At the r²SCAN level, Ag1 Mg4 Sc1 [P4/mmm, tetragonal] shows a log moment slope with log volume of 1.20 and a hydrostatic bulk modulus of 49.0 GPa.
According to r²SCAN, Mn1 Pd1 Si1 [Pnma, orthorhombic] has a log moment slope with log volume of 0.86 and a hydrostatic bulk modulus of 135 GPa.
According to r²SCAN, Co2 Ru1 Y2 [C2/c, monoclinic] has a log moment slope with log volume of 1.34 and a hydrostatic bulk modulus of 98.9 GPa.
According to r²SCAN, Al5 Cu1 V6 [Immm, orthorhombic] has a log moment slope with log volume of 1.77 and a hydrostatic bulk modulus of 123 GPa.
At the r²SCAN level, Co1 Ni2 [P21/m, monoclinic] shows a log moment slope with log volume of 0.67 and a hydrostatic bulk modulus of 219 GPa.
According to r²SCAN, Ru4 Sb1 Zr3 [R-3m, rhombohedral] has a log moment slope with log volume of 4.21 and a hydrostatic bulk modulus of 188 GPa.
At the r²SCAN level, Al4 Ni5 Ti1 [P4/mmm, tetragonal] shows a log moment slope with log volume of 2.36 and a hydrostatic bulk modulus of 174 GPa.
According to r²SCAN, B4 Co1 Mn3 [Pm, monoclinic] has a log moment slope with log volume of 1.26 and a hydrostatic bulk modulus of 254 GPa.
At the r²SCAN level, Sc4 Si1 Te1 [C2/c, monoclinic] shows a log moment slope with log volume of 1.72 and a hydrostatic bulk modulus of 72.3 GPa.
According to r²SCAN, Mn1 Pd10 [C2/m, monoclinic] has a log moment slope with log volume of 0.41 and a hydrostatic bulk modulus of 176 GPa.
According to r2SCAN+U, Ir3 Ni1 O6 [P2/m, monoclinic] has a log moment slope with log volume of 0.01 and a hydrostatic bulk modulus of 231 GPa.
According to r²SCAN, Ag2 Cr3 S8 Ta1 [P2221, orthorhombic] has a log moment slope with log volume of 0.44 and a hydrostatic bulk modulus of 82.2 GPa.
At the r²SCAN level, Ca5 Sr3 [R-3m, rhombohedral] shows a log moment slope with log volume of 0.36 and a hydrostatic bulk modulus of 15.0 GPa.
According to r²SCAN, MnRhZnGa [F-43m] has a log moment slope with log volume of 0.56 and a hydrostatic bulk modulus of 149 GPa.
According to r2SCAN+U, Ni1 O6 Sr2 Te1 [I4/m, tetragonal] has a log moment slope with log volume of 0.02 and a hydrostatic bulk modulus of 144 GPa.
According to r²SCAN, Ni1 Pd1 Pt4 [P4/mmm, tetragonal] has a log moment slope with log volume of 1.22 and a hydrostatic bulk modulus of 242 GPa.